{"formula": "Pd2Ge", "sg": "Pnma", "xc": "PET-OMat-S (machine-learned potential)", "volume [Å³/atom]": 15.5}